Computed values

Ti2Rh in I4/mmm, (103) surface
functional: r²SCAN+rVV10
surface energy: 2.5 J/m²

Mg4Ga3B6 in R-3m, (0001) surface
functional: DFT-r2SCAN
surface energy: 0.7 J/m²

Heusler Ni2HfAl in Fm-3m, (110) surface, no spin
functional: DFT-r2SCAN
surface energy: 1.9 J/m²

Heusler Au2ZrIn in Fm-3m, (111) surface
functional: DFT-r2SCAN
surface energy: 1.0 J/m²

RaCuN(102) surface in P4/mmm
functional: r²SCAN+rVV10
surface energy: 0.7 J/m²

rock salt nickel monohydride(311) surface, no spin
functional: DFT-r2SCAN
surface energy: 1.5 J/m²

LiIrSn4(110) surface in I4/mcm
functional: DFT-PBE
surface energy: 0.6 J/m²

AcPtP in I41md, (112) surface
functional: DFT-r2SCAN
surface energy: 0.9 J/m²

BaRh2Sb2(001) surface in I4/mmm
functional: r²SCAN+rVV10
surface energy: 0.7 J/m²

MoAlB(110) surface in Cmcm
functional: DFT-PBE
remark: perhaps lowered by a distortion
surface energy: 0.9 J/m²

NaBaRhSi in P4/nmm, (001) surface
functional: r²SCAN+rVV10
surface energy: 0.4 J/m²

Cs3Cu4Se4(001) surface in C2/m, another cut
functional: DFT-PBE
remark: perhaps lowered by a distortion
surface energy: 0.2 J/m²

Ba2Au(0001) surface in P63mc
functional: r²SCAN+rVV10
surface energy: 0.2 J/m²

HfCuSiAs(001) surface in P4/nmm
functional: DFT-r2SCAN
surface energy: 1.4 J/m²

CsInZr2O6(001) surface in P-1, another cut
functional: r²SCAN+rVV10
remark: may be polar
surface energy: 1.3 J/m²

KSb4O6I(11-21) surface in P6/mmm
functional: r²SCAN+rVV10
surface energy: 0.2 J/m²